Computed values

gaseous HfMe2
functional: PBE0-D3(BJ)
Hf-C bond distance, center to ligand: 2.151 Å
intrinsic atomic orbital charge on the central Hf: 0.75 e
atoms-in-molecules (AIM) charge of the central Hf atom: 1.16 e

gas-phase reaction Hf(CH3O)3Cp + cyclo[OSiH2OSiH2] → Hf(OSiH2OSiH2(cyclo[CHCHCHCHCH]))(CH3O)3, second reactant: a molecular model of a siloxane ring of two Si; surface modeled: silica
functional: ωB97X-D3(BJ)
reacting Hf-C bond length in reactant 1: 2.51 Å
Mayer bond order of the reacting Hf-C bond in the first reactant: 1.56
Hirshfeld charge q_Hf in reactant 1: 0.73 e
internuclear distance of the reacting Si–O bond in the second reactant: 1.68 Å
Mayer bond order of the reacting Si-O bond in the second reactant: 1.06
Hirshfeld atomic charge of Si at the reaction center in reactant 2: 0.5 e

intermediate of the gas-phase reaction HfCp2Cl2 + HOSiH2OSiH2OH → Hf(OSiH2OSiH2OH)CpCl2 + CpH, singlet, whose only reacting bonds are the old H-O and the new Hf-O and the new H-C; path: direct proton transfer from the second OH; second reactant: a molecular model of a pair of neighbouring silanols; surface modeled: silica
functional: ωB97X-D3(BJ)
Hf–C distance (bond broken in the reaction): 3.39 Å
Mayer bond order (MBO) of the Hf–C bond cleaved during the reaction: 0.17
H-O distance (shorter bond that the reaction breaks): 0.97 Å
H-O Mayer bond order (shorter bond that the reaction breaks): 0.87
H-O distance (longer bond that the reaction breaks): 2.64 Å
H-O Mayer bond order (longer bond that the reaction breaks): 0.00

transition state of the gas-phase reaction Hf(CH3)2Cp2 + Si(NH2)4 → Hf(NHSi(NH2)3)(CH3)Cp2 + CH4, singlet path; second reactant: a molecular model of an amino group; surface modeled: silicon nitride
functional: ωB97X-D3(BJ)
breaking Hf–C bond length: 2.64 Å
order of the breaking hafnium-carbon bond from Mayer analysis: 0.59
breaking H–N bond length: 1.27 Å
order of the breaking hydrogen-nitrogen bond from Mayer analysis: 0.31
bond-forming Hf···N distance: 2.30 Å
MBO of the forming Hf–N bond: 0.60

the transition state of the gas-phase reaction Hf(CH3)2Cp2 + SiH3NHSiH3 → Hf(N(SiH3)2)(CH3)2Cp + CpH, singlet path; second reactant: a molecular model of an imide bridge; surface modeled: silicon nitride
functional: ωB97X-D3(BJ)
breaking Hf–C bond length: 2.70 Å
order of the breaking hafnium-carbon bond from Mayer analysis: 0.62
breaking H–N bond length: 1.41 Å
order of the breaking hydrogen-nitrogen bond from Mayer analysis: 0.26
bond-forming Hf···N distance: 2.21 Å
MBO of the forming Hf–N bond: 0.59

transition state of the gas-phase reaction Hf(CH3)2Cp2 + cyclo[OSiH2OSiH2] → Hf(OSiH2OSiH2(cyclo[CHCHCHCHCH]))(CH3)2Cp, singlet path; second reactant: a molecular model of a siloxane ring of two Si; surface modeled: silica
functional: ωB97X-D3(BJ)
breaking Hf–C bond length: 2.58 Å
order of the breaking hafnium-carbon bond from Mayer analysis: 0.67
breaking Si–O bond length: 1.89 Å
order of the breaking silicon-oxygen bond from Mayer analysis: 0.58
bond-forming Hf···O distance: 2.13 Å
MBO of the forming Hf–O bond: 0.52

reactant complex of the gas-phase reaction Hf(CH3)2Cp2 + SiF(OH)(OSiH3)2 → Hf(OSiF(OSiH3)2)(CH3)Cp2 + CH4, singlet; second reactant: a molecular model of a silanol beside a fluoride; surface modeled: silica
functional: ωB97X-D3(BJ)
Hf–C distance (bond broken in the reaction): 2.28 Å
Mayer bond order (MBO) of the Hf–C bond cleaved during the reaction: 0.99
H–O distance (bond broken in the reaction): 0.97 Å
Mayer bond order (MBO) of the H–O bond cleaved during the reaction: 0.86
distance between the Hf and O atoms that become bonded in the reaction: 3.93 Å
Mayer bond order of the new Hf–O bond made by the reaction: 0.03

gaseous Hf(vinyl)Cl3, name: trichloro(vinyl)hafnium
functional: ωB97X-D3(BJ)
Hf–C distance (center to ligand): 2.171 Å
Hf–Cl distance (center to ligand): 2.326 Å
smallest ∠(C–Hf–Cl): 106 degrees
∠(C–Hf–Cl)_max: 108 degrees
narrowest Cl–Hf–Cl angle: 111 degrees
largest Cl–Hf–Cl bond angle: 112 degrees

transition state of the gas-phase reaction HfCp2Cl2 + SiH(NH2)3 → HfHCpCl2 + Si(NH2)3(cyclo[CHCHCHCHCH]), singlet path; second reactant: a molecular model of a hydride on nitride; surface modeled: silicon nitride
functional: ωB97X-D3(BJ)
breaking Hf–C bond length: 2.49 Å
order of the breaking hafnium-carbon bond from Mayer analysis: 0.91
breaking Si–H bond length: 1.67 Å
order of the breaking silicon-hydrogen bond from Mayer analysis: 0.40
bond-forming Hf···H distance: 1.94 Å
MBO of the forming Hf–H bond: 0.51

gas-phase reaction Hf(N(CH3)2)3Cp + HOSiH2OSiH2OH → Hf(OSiH2OSiH2OH)(N(CH3)2)3 + CpH, second reactant: a molecular model of a pair of neighbouring silanols; surface modeled: silica
functional: ωB97X-D3(BJ)
reacting Hf-C bond length in reactant 1: 2.51 Å
Mayer bond order of the reacting Hf-C bond in the first reactant: 1.60
Hirshfeld charge q_Hf in reactant 1: 0.63 e
H-O distance (shorter reacting bond in the second reactant): 0.96 Å
H-O Mayer bond order (shorter reacting bond in the second reactant): 0.94
H-O distance (longer reacting bond in the second reactant): 0.97 Å

gaseous HfEt(OMe)3
functional: PBE0-D3(BJ)
Hf-C bond distance, center to ligand: 2.224 Å
Hf-O bond distance, center to ligand: 1.911 Å
intrinsic atomic orbital charge on the central Hf: 1.52 e
atoms-in-molecules (AIM) charge of the central Hf atom: 2.55 e

gas-phase reaction HfCpCl3 + C6H5OH → Hf(OC6H5)Cl3 + CpH, second reactant: a molecular model of a phenolic hydroxyl; surface modeled: an oxidised carbon mask, or a resist
functional: ωB97X-D3(BJ)
reacting Hf-C bond length in reactant 1: 2.47 Å
Mayer bond order of the reacting Hf-C bond in the first reactant: 1.82
Hirshfeld charge q_Hf in reactant 1: 0.56 e
internuclear distance of the reacting H–O bond in the second reactant: 0.96 Å
Mayer bond order of the reacting H-O bond in the second reactant: 0.96

reactant complex of the gas-phase reaction HfCp2Cl2 + SiH3OH → Hf(OSiH3)CpCl2 + CpH, singlet; second reactant: a molecular model of a lone silanol, in its smallest model; surface modeled: silica
functional: ωB97X-D3(BJ)
Hf–C distance (bond broken in the reaction): 2.47 Å
Mayer bond order (MBO) of the Hf–C bond cleaved during the reaction: 1.86
H–O distance (bond broken in the reaction): 0.97 Å
Mayer bond order (MBO) of the H–O bond cleaved during the reaction: 0.88
distance between the Hf and O atoms that become bonded in the reaction: 3.93 Å
Mayer bond order of the new Hf–O bond made by the reaction: 0.05

the transition state of the gas-phase reaction Hf(CH3O)3Cp + Si(OH)(CH3)(OSiH3)2 → Hf(OSi(CH3)(OSiH3)2)(CH3O)3 + CpH, singlet path; second reactant: a molecular model of a silanol beside a methyl; surface modeled: a low-k organosilicate
functional: ωB97X-D3(BJ)
remark: another of the model's groups binds in the highest saddle, which may lie too low
breaking Hf–C bond length: 2.61 Å
order of the breaking hafnium-carbon bond from Mayer analysis: 0.61
breaking H–O bond length: 1.25 Å
order of the breaking hydrogen-oxygen bond from Mayer analysis: 0.34
bond-forming Hf···O distance: 2.11 Å
MBO of the forming Hf–O bond: 0.60